Compound	Symmetry	Case	Functional	Remark	Result
intermediate of the proton-transfer (protolysis) reaction Pt(CH3O)F5 + CH3OH → Pt(CH3O)2F4 + HF in the gas phase	-	triplet, whose only reacting bonds are the old Pt-F and the new H-F	PBE0-D3(BJ)//ωB97X-D3(BJ)	not checked against measurements; a species has a lower, rearranged form; strong spin-orbit coupling is left out	ΔH_298 with respect to the isolated reactants -24.0 kJ/mol
monoclinic O2Zr	P21/c	N_{O}–Al_{Zr} complex, charge +2, at a 3-fold site of O, C1 symmetry, atom: the defect's Al, with 4 O and 1 N as neighbours	r²SCAN	-	single-atom spring constant k_max along the stiffest direction with all other atoms clamped 26.4 eV/Å²; intermediate principal value of the onsite force-constant tensor Φii (all other atoms clamped) 20.6 eV/Å²; minimum principal value of the onsite force-constant tensor Φii (all other atoms clamped) 16.5 eV/Å²
α-cristobalite SiO2(101) with 4.9 single silanols per nm²	-	reaction O-Zr(C5H5)(NMe2)2* + OH → O-Zr(C5H5)(NMe2)(NMeCH2)* + H2O (hydrogen abstraction by a radical; following O-H* + ZrCp(NMe2)3 → O-Zr(C5H5)(NMe2)2* + HNMe2; the grafted Zr is bonded to one O of the surface), 1.63 nm² cell	r2SCAN+rVV10	-	ZPE contribution to ΔE_rxn (separated products relative to separated reactants) -0.03 eV
orthorhombic HfO2	Pca21	La_{Hf}–La_{Hf} complex, -1 charge state, S = 1/2, symmetry close to C1	HSE06	this charge is never the stable one; the defect's images may have set the spin's place; the electron may be partly the host's own	sum of Hf atomic spin populations -0.04 electrons; sum of La atomic spin populations 0.01 electrons; sum of O atomic spin populations 1.03 electrons
pristine Mo(110)	-	band of the antisymmetric stretch of H bonded to Mo and Si (mixed with the symmetric stretch of H bonded to Mo and Si; 2 modes per cell) at the reacting site before the step SiH3* → SiH2* + H* (earlier: SiH4 dissociates at its bond to H), supercell cross-section 1.1 nm²	r2SCAN+rVV10	such values missed their lab check in r2SCAN+rVV10	harmonic freq. (intensity-weighted avg.) 1042 cm^-1; harmonic frequency ω of the deuterated analog (D for H) 748 cm^-1
hydrogen-terminated germanium (110) with one Ge-H bond per top-layer atom	-	etch step (*Ge)(*GeH)GeCl2 + HCl(g) → (*GeH)GeCl3 + *GeH (HCl breaking the Ge-Ge back bond; once the site has reacted with 1 HCl), supercell cross-section 1.36 nm²	r2SCAN+rVV10	the group breaks off before the etchant binds; so low a frequency is only rough	TS imaginary frequency (lower bound) 75 cm^-1
(100) surface of silicon, initially bare with p(2×2) buckled dimers, after addition of 13.5 fluorine atoms per square nanometer	-	one impact of a neutral 25 eV Ne atom, impinging along the normal, aimed 0.1 Å from the highest Si, with the line 1.30 Å from an F atom 0.8 Å over the top and 1.50 Å from an F atom 0.6 Å over the top, surface at 0 K	r²SCAN	not checked against measurements; one trajectory, not a mean	ΔE from the pre-impact slab and free projectile to the relaxed slab and everything that left it, at rest 3.37 eV
SiH4 adsorbed on Ir(111) with an Cl precoverage of 7.8 nm⁻²	-	cell cross-section 1.03 nm^2	r2SCAN+rVV10//rev-vdW-DF2	the same calculation in rev-vdW-DF2 missed its lab check on clean surfaces; a pose with a barely broken bond is lower; an adsorbed state may be short-lived; only a state on top of the layer, and a chemisorbed one may have been missed; it may split as it lands; the search may have missed a lower arrangement of the layer	adsorption energy E_ads (negative = bound) -0.20 eV
reaction Hf(CH3O)(MeCp)2(NH)* → Hf(CH3OH)(MeCp)2N* on Hf/N-terminated HfN(100)	-	-	harmonic transition-state theory on optB88-vdW//rev-vdW-DF2	the same calculation in rev-vdW-DF2 missed its lab check on barriers	decadic logarithm of the forward rate coefficient in s⁻¹ at 200 °C -14.2; decadic logarithm of the forward rate coefficient in s⁻¹ at 300 °C -9.4; decadic logarithm of the forward rate coefficient in s⁻¹ at 400 °C -6.1; base-10 logarithm of the reverse reaction rate constant in s⁻¹ at 300 °C 6.8
amorphous indium-zinc oxide (1:1 In:Zn)	-	O atom (bonded to 2 In and 1 Zn; 3.28 Å from the defect) at an O vacancy (charge 0; the missing O was bonded to 2 In and 2 Zn; nearest metals Zn at 1.7 Å, In at 1.8 Å, In at 2.1 Å, Zn at 2.3 Å and Zn at 3.0 Å)	r²SCAN	not checked against measurements; a learned potential made the glass; with the core hole its sign may differ	ΔEB(O 1s, initial state) with respect to the pristine-film O average -0.21 eV; initial-state O 1s core-level shift (CLS) from the same atom's binding energy in the pristine structure -0.07 eV
clean rutile TiO2 (110) surface	-	ordered monolayer of the carboxylic acid C11H5F17O2 (R-COOH → RCOO* + H*, R = 1H,1H,2H,2H-perfluorodecyl, H* on a surface anion)	optB88-vdW on rev-vdW-DF2 geometries	this kind of calculation missed its lab check; sensitive to the slab's thickness; at one density or more, protons moved, so the layer isn't quite the equation's product	packing density with the lowest energy per molecule among 2.09, 2.61 and 3.49 2.61 molecules/nm²
CH3OH adsorbed on Ru(0001) with an Cl precoverage of 5.9 nm⁻²	-	cell cross-section 1.02 nm^2	rev-vdW-DF2	-	smallest bond length between O of the adsorbate and Ru of the surface 2.21 angstrom; longest C–H bond in the adsorbed species 1.10 angstrom; C-O bond length of the adsorbed species 1.45 angstrom; O-H bond length of the adsorbed species 0.98 angstrom
intermediate in the gas-phase exchange of ligands between GaH(C2H5)2 and BH3 to give GaH2(C2H5) and BH2CH2CH3	-	singlet spin state, old bonds retained alongside the new	ωB97M-V//ωB97X-D3(BJ)	not checked against measurements	ΔH_298 with respect to the isolated reactants -113.0 kJ/mol
TiAlN2	I41/amd	In on N's site, an ordered alloy	r²SCAN	-	partial charge on indium from Bader analysis -1.29 e; atomic magnetic moment of indium 0 Bohr magnetons; relaxation volume 22.7 Å3; closest In-Al contact 2.32 angstrom; closest In-Ti contact 2.34 angstrom; closest In-N contact 2.91 angstrom
substrate-free film of 6 cation layers cut parallel to (0001) from a wurtzite-type ZnO crystal (P63mc)	-	2×2 surface unit cell, area 36 Å², 3 F⁻ added to the positively charged face and an equal number of H⁺ to the negatively charged face	PBEsol on r2SCAN+rVV10 geometries	not checked against measurements; unsure, as the film's gap is nearly or fully closed in r2SCAN+rVV10; sensitive to the arrangement of H	vacuum level offset ΔE_vac (positive polar face minus negative polar face) 5.55 eV
gaseous InMe(NMe2)	-	name: (dimethylamido)(methyl)indium	binary-encounter-Bethe (BEB) theory on G0W0 levels//ωB97X-D3(BJ)	this method missed its lab check	maximum total electron-impact ionization cross section 17.2 Å²
Si2Cl6 on bare, buckled-dimer Si0.5Ge0.5(100) with p(2×2) periodicity	-	coverage 0.82 per nm², reacted: split into Si2Cl5 (on Ge) and Cl (on Si), 1 Si-Cl bond opened	HSE06-D3//r2SCAN+rVV10	the same calculation in r2SCAN+rVV10 missed its lab check; one random arrangement of the alloy; other products may be lower	reactive adsorption energy relative to the gas-phase molecule (negative = exothermic) -2.78 eV
amorphous In-Ga-Zn-O (In:Ga:Zn = 5:1:3)	-	O atom (neighbours Ga at 1.89 Å (which has 4 O), Zn at 2.02 Å (4 O), In at 2.24 Å (6 O), In at 2.35 Å (5 O); 3.54 Å from the defect) at an O vacancy with one H 3.7 Å away (charge +1; as H on metal; the missing O was bonded to 3 In and 1 Zn; the metals nearest to the vacant site are Zn at 1.6 Å, In at 2.1 Å, In at 2.6 Å, Zn at 3.0 Å and In at 3.0 Å)	LAK ΔSCF on r2SCAN geometries	not checked against measurements; a learned potential made the glass; without the cell's charged background, about 0.2 eV higher per unit of positive charge	O 1s core-level binding energy shift relative to the O average in the defect-free film 0.10 eV
amorphous In-Zn oxide (In:Zn = 1:5)	-	Zn atom (bonded to 4 O; 3.39 Å from the defect) at an O vacancy holding one H (charge +1; as H on metal; the missing O was bonded to 2 In and 2 Zn; nearest metals Zn at 2.0 Å, In at 2.2 Å, Zn at 2.3 Å, In at 2.4 Å and In at 2.8 Å)	HSE06 on r2SCAN geometries	such values missed their lab check; a learned potential made the glass	⁶⁷Zn quadrupole coupling C_Q (eQV_zz/h) 20.1 MHz
oxidation of the Si-Si bond in the silicon cluster model SiH(SiH3)F-SiH3 by aqueous H2O2/HCl	-	stepwise oxidation mechanism, with 3 additional explicit waters, etchant as a preformed complex at 1 M	ωB97M-V/SMD//B3LYP-D4	this method missed its lab check; the change with temperature is unreliable	ΔG‡(80 °C, largest rise from reactants or any earlier minimum) 107.4 kJ/mol; log10 of the pseudo-first-order Eyring rate constant per bond in s⁻¹ at 80 °C and 1 mol/L preassociated etchant -3.0
Zn/W co-doped zinc-blende GaN (12.5% Zn and 4.17% W, as fractions of cation sites)	-	relaxed lattice parameters and positions (zero stress), one Ga40Zn6W2N48 SQS, no configurational averaging	r2SCAN+rVV10	-	effective coordination number of Ga 3.9; average bond length of Ga 1.943 angstrom; effective coordination number of Zn 3.7; average bond length of Zn 2.003 angstrom; effective coordination number of W 4.0; average bond length of W 1.872 angstrom
bare Cu(111) surface	-	Ga atom (bonded to 3 F, and to Cu of the surface) of intact adsorbed GaF3, 1.14 nm⁻² coverage	PBEsol ΔSCF on r2SCAN+rVV10 geometries	its lab check passed, but had no case like this; its calibration, in a metal, may not carry over	Ga 2p3/2 core-level binding energy (CLBE, Fermi-level reference, aligned to one measured peak) 1116.16 eV
amorphous In-Ga-Zn-O (In:Ga:Zn = 3:2:1)	-	O atom (bonded to 2 In, 1 Ga and 1 Zn; 3.06 Å from the defect) at an O vacancy holding one H (charge -1; as H on metal; the missing O was bonded to 2 In and 2 Ga; nearest metals Ga at 1.6 Å, Ga at 1.7 Å, In at 2.5 Å, In at 2.9 Å and In at 3.5 Å)	HSE06 on r2SCAN geometries	such values missed their lab check; a learned potential made the glass; metals trap two of the electrons, and in HSE06 such forms are almost never as stable as charge +1; includes a lasting rearrangement of the glass	¹⁷O quadrupolar coupling constant C_Q -2.71 MHz
2 Al_Mg + 2 Li_Mg in 16-formula-unit rock-salt MgO	-	lowest-energy config. found, stress = 0, SG P4/mmm, pseudocubic a ≤ b ≤ c	GGA-PBEsol	not checked against measurements	cell length a 4.144 angstrom; cell parameter along the b axis 4.182 angstrom; lattice parameter c 4.182 angstrom; volume per formula unit 18.12 Å3